First-principles data

We ran r2SCAN on SrIrGe2 (R-3m, rhombohedral) (on the lattice of SrNiGe2) and found that its in-plane ρ0 × λ (⊥ c) is 11.65 10⁻¹⁶ Ω m² and its ρλ along the c-axis is 65.65 10⁻¹⁶ Ω m². When In (I4/mmm) (+1% uniaxial strain along [001]) is calculated with r2SCAN, the in-plane ρ0 × λ (⊥ c) is 7.728 10⁻¹⁶ Ω m² and the ρλ along the c-axis is 6.903 10⁻¹⁶ Ω m². We ran r2SCAN on Hf2AlN (R-3m, rhombohedral) and found that its in-plane ρ0 × λ (⊥ c) is 16.37 10⁻¹⁶ Ω m² and its ρλ along the c-axis is 15.62 10⁻¹⁶ Ω m². We ran SOGGA11 on YCuP2 (I-4m2, tetragonal) and found that its in-plane ρ0 × λ (⊥ c) is 29.63 10⁻¹⁶ Ω m² and its ρλ along the c-axis is 41.55 10⁻¹⁶ Ω m². We ran r2SCAN on CaY3 (P-6m2, hexagonal) and found that its in-plane ρ0 × λ (⊥ c) is 30.71 10⁻¹⁶ Ω m² and its ρλ along the c-axis is 71.68 10⁻¹⁶ Ω m². We ran r2SCAN on Zr2Cd (I4/mmm) and found that its in-plane ρ0 × λ (⊥ c) is 11.22 10⁻¹⁶ Ω m² and its ρλ along the c-axis is 17.55 10⁻¹⁶ Ω m². When Ca4AgZn (P4/mmm, tetragonal) is calculated with PBEsol, the in-plane ρ0 × λ (⊥ c) is 14.58 10⁻¹⁶ Ω m², the ρλ along the c-axis is 14.74 10⁻¹⁶ Ω m², the Hill-averaged Poisson ratio is 0.254, the longitudinal wave velocity of the polycrystalline aggregate is 3.962 km/s, the polycrystalline transverse sound velocity is 2.276 km/s and the Debye temperature (elastic) is 244.3 K. When Zr2WIn (P4/mmm, tetragonal) is calculated with r2SCAN, the in-plane ρ0 × λ (⊥ c) is 13.84 10⁻¹⁶ Ω m² and the ρλ along the c-axis is 21.86 10⁻¹⁶ Ω m². We ran r2SCAN+rVV10 on Pt (+3% uniaxial strain along [111], other dimensions held) and found that its in-plane ρ0 × λ (⊥ c) is 3.539 10⁻¹⁶ Ω m², its ρλ along the c-axis is 4.074 10⁻¹⁶ Ω m², its strain energy per atom is 14.05 meV per atom and its axial stress under uniaxial loading (tensile positive) is 9.671 GPa. We ran PBEsol on Hf4CN (I-4m2) and found that its in-plane ρ0 × λ (⊥ c) is 17.07 10⁻¹⁶ Ω m², its ρλ along the c-axis is 15.62 10⁻¹⁶ Ω m², its Hill-averaged Poisson ratio is 0.249, its longitudinal wave velocity of the polycrystalline aggregate is 4.986 km/s, its polycrystalline transverse sound velocity is 2.883 km/s and its Debye temperature (elastic) is 380.4 K. We ran PBEsol on MgCo2Al3 (P4/mmm, tetragonal) and found that its in-plane ρ0 × λ (⊥ c) is 13.01 10⁻¹⁶ Ω m², its ρλ along the c-axis is 9.014 10⁻¹⁶ Ω m² and its Hill-averaged Poisson ratio is 0.347. We ran PBEsol on La2Ni2AsP (P-6m2, hexagonal) and found that its in-plane ρ0 × λ (⊥ c) is 23.18 10⁻¹⁶ Ω m², its ρλ along the c-axis is 63.96 10⁻¹⁶ Ω m², its Hill-averaged Poisson ratio is 0.307, its longitudinal wave velocity of the polycrystalline aggregate is 4.991 km/s, its polycrystalline transverse sound velocity is 2.633 km/s and its Debye temperature (elastic) is 327.3 K. We ran N12 on AuPd2Sn (P4/mmm, tetragonal) (remark: doubtful: it relaxed to a cell whose proportions differ from the given one's by over 8%) and found that its in-plane ρ0 × λ (⊥ c) is 10.52 10⁻¹⁶ Ω m² and its ρλ along the c-axis is 12.68 10⁻¹⁶ Ω m². When V2WNb2 (R-3m, rhombohedral) is calculated with PBEsol, the in-plane ρ0 × λ (⊥ c) is 5.887 10⁻¹⁶ Ω m², the ρλ along the c-axis is 5.774 10⁻¹⁶ Ω m², the Hill-averaged Poisson ratio is 0.408, the longitudinal wave velocity of the polycrystalline aggregate is 5.088 km/s, the polycrystalline transverse sound velocity is 2.002 km/s and the Debye temperature (elastic) is 272.2 K. When Hf2NiAu (P4mm, tetragonal) is calculated with r2SCAN, the in-plane ρ0 × λ (⊥ c) is 12.07 10⁻¹⁶ Ω m² and the ρλ along the c-axis is 16.95 10⁻¹⁶ Ω m². We ran r2SCAN on MgNi2In (P4/mmm) and found that its in-plane ρ0 × λ (⊥ c) is 8.326 10⁻¹⁶ Ω m², its ρλ along the c-axis is 7.846 10⁻¹⁶ Ω m² and its structural energy difference relative to the Fm-3m form is 20.35 meV per atom. We ran PBEsol on TiCu2Al (P4/mmm, tetragonal) and found that its in-plane ρ0 × λ (⊥ c) is 11.84 10⁻¹⁶ Ω m² and its ρλ along the c-axis is 5.401 10⁻¹⁶ Ω m². When TaPt2Ag (P4/mmm, tetragonal) is calculated with r2SCAN, the in-plane ρ0 × λ (⊥ c) is 11.34 10⁻¹⁶ Ω m² and the ρλ along the c-axis is 12.02 10⁻¹⁶ Ω m². When Cu3Zn (P-6m2, hexagonal) is calculated with PBEsol, the in-plane ρ0 × λ (⊥ c) is 7.299 10⁻¹⁶ Ω m² and the ρλ along the c-axis is 7.380 10⁻¹⁶ Ω m². We ran r2SCAN on Ir (+0.8% biaxial strain in the (111) plane) and found that its in-plane ρ0 × λ (⊥ c) is 3.735 10⁻¹⁶ Ω m², its ρλ along the c-axis is 3.816 10⁻¹⁶ Ω m², its strain energy per atom is 4.494 meV per atom and its avg. in-plane stress (+ = tension) is 6.198 GPa. When Y2RuSi (P4/mmm) (on the lattice of Y2RuAl) is calculated with PBEsol, the in-plane ρ0 × λ (⊥ c) is 15.85 10⁻¹⁶ Ω m² and the ρλ along the c-axis is 11.18 10⁻¹⁶ Ω m². We ran BEEF-vdW on Ni2CuGa (I-4m2) and found that its in-plane ρ0 × λ (⊥ c) is 10.44 10⁻¹⁶ Ω m² and its ρλ along the c-axis is 6.436 10⁻¹⁶ Ω m². When RuRh (P4/nmm, tetragonal) is calculated with r2SCAN, the in-plane ρ0 × λ (⊥ c) is 3.702 10⁻¹⁶ Ω m² and the ρλ along the c-axis is 5.182 10⁻¹⁶ Ω m². We ran PBEsol on ZnZr (P-3m1, trigonal) (on the lattice of MgZr) (remark: doubtful: a control may not isolate what it is meant to, or may not be quite as described) and found that its in-plane ρ0 × λ (⊥ c) is 11.97 10⁻¹⁶ Ω m² and its ρλ along the c-axis is 10.32 10⁻¹⁶ Ω m². We ran PBEsol on Ti2AlC (R3m, rhombohedral) and found that its in-plane ρ0 × λ (⊥ c) is 13.16 10⁻¹⁶ Ω m² and its ρλ along the c-axis is 84.33 10⁻¹⁶ Ω m². When AgCd (P4/mmm) is calculated with LDA (VWN), the in-plane ρ0 × λ (⊥ c) is 8.870 10⁻¹⁶ Ω m² and the ρλ along the c-axis is 8.931 10⁻¹⁶ Ω m². We ran r2SCAN on TiWGe (I4mm) and found that its in-plane ρ0 × λ (⊥ c) is 22.10 10⁻¹⁶ Ω m² and its ρλ along the c-axis is 16.15 10⁻¹⁶ Ω m². When LaYS2 (R3m, rhombohedral) is calculated with r2SCAN, the in-plane ρ0 × λ (⊥ c) is 38.24 10⁻¹⁶ Ω m² and the ρλ along the c-axis is 64.72 10⁻¹⁶ Ω m². We ran PBEsol on SrAuZn2Ge (I4mm, tetragonal) and found that its in-plane ρ0 × λ (⊥ c) is 16.59 10⁻¹⁶ Ω m², its ρλ along the c-axis is 12.55 10⁻¹⁶ Ω m², its Hill-averaged Poisson ratio is 0.300, its longitudinal wave velocity of the polycrystalline aggregate is 3.850 km/s, its polycrystalline transverse sound velocity is 2.057 km/s and its Debye temperature (elastic) is 252.1 K. When BaAgSi3 (I4mm) is calculated with PBEsol, the in-plane ρ0 × λ (⊥ c) is 14.39 10⁻¹⁶ Ω m², the ρλ along the c-axis is 58.28 10⁻¹⁶ Ω m², the Hill-averaged Poisson ratio is 0.259, the longitudinal wave velocity of the polycrystalline aggregate is 5.040 km/s, the polycrystalline transverse sound velocity is 2.875 km/s and the Debye temperature (elastic) is 349.2 K. When Au (Fm-3m) (-1.5% uniaxial strain along [001]) is calculated with OFR2, the in-plane ρ0 × λ (⊥ c) is 8.357 10⁻¹⁶ Ω m² and the ρλ along the c-axis is 8.476 10⁻¹⁶ Ω m². When BaPdInSn (R3m, rhombohedral) is calculated with r2SCAN, the in-plane ρ0 × λ (⊥ c) is 17.50 10⁻¹⁶ Ω m² and the ρλ along the c-axis is 24.62 10⁻¹⁶ Ω m².